We ran rev-vdW-DF2 on TiSnPt$_{2}$Se$_{8}$ (C2/m, #12) and found that its average DOS within approximately ±0.4 eV of the Fermi level is 0.286 states/eV per atom.

We ran PET-OMat-S+D3(BJ) (machine-learned potential) on GaAl4N5 (I-4) (remark: without LO-TO splitting) and found that its ω$_{max}$(Γ) is 728 1/cm.

We ran r²SCAN on a (1 0 0)-oriented Fe$_{8}$Pt surface (I4/mmm, #139) (17.1 Å thick film) (remark: doubtful: it includes the strain energy of another functional's geometry) and found that its surface formation energy is 2.4 J/m2.

When ZrVO$_{4}$ (C2/m, #12) is calculated with PBEsol, the compression modulus is 146 GPa.